{"formula": "the transition state for diffusion of P into the stepped Ru(10-15) surface", "case": "1.0 P atoms/nm², between its most stable site on the surface and that 2.15 to 4.3 Å deep", "xc": "rev-vdW-DF2", "signed vertical distance of P above the clean slab's top atoms [angstrom]": -4.14, "nearest-neighbor P–Ru distance [angstrom]": 2.11, "AIM atomic charge q_P [e]": 0.19}